Computed values

Compound  Space group  Functional  DOS within ~0.4 eV of E_F [states/eV per atom]
TiW₅N₆ (titanium tungsten nitride)  C2/m  DFT (PBE)  0.433